Calculated properties

When LaPtSbO6 (No. 149) (+1.6% biaxial strain parallel to (0001)) is calculated with HSE12, the computed band gap is 4.55 eV.
When MgFeNi2C (magnesium iron nickel carbide) (No. 123) (under uniaxial strain of -1.5% in the [100] direction, other dimensions fixed) is calculated with r2SCAN, the computed band gap is 0.00 eV.
When rhombohedral sodium azide is calculated with HSE06, the computed band gap is 5.45 eV.
We ran TASK on In2AlAsSb2 (I-4m2) (+4.5% biaxial strain in the (001) plane) and found that its computed band gap is 0.59 eV.